amorphous InGaZnO4 of low density (4.75 g/cm³), Zn atom (neighbours O at 1.97, 2.03, 2.06 and 2.16 Å; H at 1.71 Å; nearest metal In at 2.99 Å; 1.71 Å from the defect) at interstitial H (charge -1; as H on metal; nearest metals Zn at 1.7 Å, In at 1.8 Å, Zn at 2.9 Å, In at 3.2 Å and Ga at 3.3 Å); DFT (r2SCAN) (remark: such values missed their lab check; a learned potential made the glass; usually not the lowest form at this charge; the sign means little, as η is near 1); C_Q(⁶⁷Zn): -14.7 MHz; EFG tensor asymmetry: 0.98
non-crystalline In-Zn oxide of metal composition In:Zn = 1:3, Zn atom (bonded to 4 O at 1.93 to 2.08 Å), defect-free, quenched sample 1; DFT (r2SCAN) (remark: such values missed their lab check; a learned potential made the glass); C_Q(⁶⁷Zn): -20.3 MHz; EFG tensor asymmetry: 0.84